Simulation summary

When Ca₄Ga₃Ge (Pmm2) is calculated with r2SCAN, the electrons per atom (filled shells, Ge 4p) is 3.7 and the band centre from the Fermi level (filled shells, Ge 4p) is -1.98 eV. When YFe₂Si₂B (P4/mmm) is calculated with r2SCAN, the electrons per atom (filled shells, B 2p) is 2.5 and the band centre from the Fermi level (filled shells, B 2p) is -4.21 eV.